Within rMS-RPBEl, the (100) surface of Hf2TaSi2 in P4/mbm (13.6 Å film) is found to have a work function φ of 3.79 eV.

Within BEEF-vdW, a neutral C interstitial defect in B2 YIn (Y-rich case, periodic cell with 32 atoms) (remark: doubtful: it includes the strain energy of another functional's geometry) is found to have a formation energy E_f of 0.57 eV.

Sr2PbSnO6 in P21/c was studied in MACE-MPA-0+D3(BJ) (machine-learned potential) (remark: without LO-TO splitting), where its highest Γ-point phonon frequency equals 655 cm⁻¹.

A neutral Sc monovacancy (site 3 of 3) in Sc2S3 in R-3 (simulation box of 30 atoms) was studied in r2SCAN meta-GGA, where its mean outward NN displacement Δr around the defect equals 0.172 Å and its largest atomic shift in the host crystal equals 0.228 Å.

Within r2SCAN+SOC, RhNiCu2Al4 in Amm2 is found to have a DOS within ~0.4 eV of EF of 0.304 states/eV per atom.

Within r2SCAN meta-GGA, LaFeCN(100) in P4/nmm (d_slab = 3.6 Å) is found to have a work function φ of 2.75 eV.

Within r2SCAN meta-GGA, YPdBi2 in P4/nmm is found to have a cell parameter a of 4.627 Å, a c-axis length of 9.472 Å, a density of 10.04 g/cm³, a ⟨dNN⟩ of 3.014 Å and a minimum interatomic distance of 2.803 Å.

Ba3NF3(010) in P21/m (d_slab = 10.0 Å) was studied in DFT (PBEsol), where its specific surface energy equals 0.53 J/m^2.

Within rSCAN, fcc Al(001) (d_slab = 6.0 Å) is found to have a DOS within ~0.2 eV of EF of 0.410 states/eV per atom.

Within r2SCAN meta-GGA, the neutral Cu self-interstitial in HfZrCu2Sn4 in P4mm (simulation box of 32 atoms) is found to have a largest atomic shift in the host crystal of 0.664 Å.

Within SCAN+rVV10, a neutral Sn monovacancy in PbSn2SSe2 in I4/mmm (30-atom supercell, elemental reference states) (remark: doubtful: it includes the strain energy of another functional's geometry) is found to have a formation energy E_f of 0.57 eV.

In2Ga2PAs3 in Fmm2 was studied in r2SCAN meta-GGA, where its cell parameter a equals 8.214 Å, its unit cell dimension b equals 8.239 Å and its c-axis length equals 11.74 Å.

A neutral Sn monovacancy (5-fold site) in Sr2Cu4GaSn3 in P-4m2 (30-atom supercell, elemental reference states) was studied in HSE06 hybrid DFT (remark: doubtful: it includes the strain energy of another functional's geometry), where its formation energy E_f equals 1.68 eV.

TaAu5(110) in P4/mmm (d_slab = 6.2 Å) was studied in DFT-LDA (remark: doubtful: it includes the strain energy of another functional's geometry), where its specific surface energy equals 2.01 J/m^2.

A neutral Ge monovacancy in SrRhGe2Si in I4mm (25-atom supercell, elemental reference states) was studied in r2SCAN+D3(BJ) (remark: doubtful: it includes the strain energy of another functional's geometry), where its formation energy E_f equals 1.88 eV.

Within PBEsol+DMFT, an As-on-S substitution in CoRh2S4 in Fd-3m (As doping level: 12.5%) is found to have a largest persistent d-electron local moment in the paramagnet of 0.363 Bohr magnetons and a largest instantaneous d-shell magnetic moment of 1.499 Bohr magnetons.

Within HSEsol, Ni7PtSi4 in I-42m is found to have a calculated band gap of 0.00 eV.

La2WN4 in Fddd was studied in PET-MAD-S 1.6+D3(BJ) (machine-learned potential), where its bulk modulus B0 equals 126 GPa.

Within r2SCAN meta-GGA, NbRu5Al4(110) in P4/mmm (d_slab = 4.3 Å) is found to have a specific surface energy of 2.52 J/m^2.

Within DFT (PBEsol), Y3Cu4Zn2(010) in C2/m (d_slab = 8.5 Å) is found to have a DOS within ~0.2 eV of EF of 0.715 states/eV per atom.

Within r2SCAN meta-GGA, a neutral Cr vacancy in Cr3Co in Pm-3n (32-atom cell, Cr-rich) (remark: doubtful) is found to have a formation energy E_f of 1.74 eV.

Within r2SCAN+rVV10, a Cl-on-S substitution (next to 1 Bi and 2 In) in Bi2InS4I in C2/m (1 of 24 replaced) (remark: doubtful: it includes the strain energy of another functional's geometry) is found to have a ΔE_sub of 0.18 eV.

TiCoGe in Pnma was studied in r2SCAN meta-GGA, where its density equals 7.312 g/cm³, its ⟨dNN⟩ equals 2.437 Å, its cell parameter a equals 6.204 Å, its unit cell dimension b equals 3.779 Å, its c-axis length equals 6.953 Å and its Ti–neighbour distance averaged over the 16 closest atoms equals 2.916 Å.

Within r2SCAN meta-GGA, NbW2Mo3 in Cmmm is found to have a V/N of 16.1 A^3/atom.